First-principles data

r2SCAN+rVV10 run on OH/H-terminated Si(100)-(2×1) (one of each per dimer, all OH on the same side of the dimer row), Cl atom (bonded to Si of the surface) of reacted BCl3 (split into BCl2HO (with OH from the slab, with no bond to the surface) and Cl (on Si)), areal coverage of 0.85 per square nanometer (remark: other products may be lower) finished: length of the Cl-Si bond to the substrate = 2.10 Å, Δz above the uppermost heavy atom of the adsorbate-free surface = 0.4 Å
r2SCAN+rVV10 run on bare amorphous InGaZnO4, Cl atom (in Cl5Si2; bonded to Si; one of 4 alike) of reacted Si2Cl6 (split into Cl5Si2 (on O and Zn) and Cl (on Ga)), coverage 0.86 per nm² (remark: one small patch, and a learned potential made the glass; other products may be lower) finished: length of the Cl–Si bond = 2.06 Å, Δz above the uppermost heavy atom of the adsorbate-free surface = 0.7 Å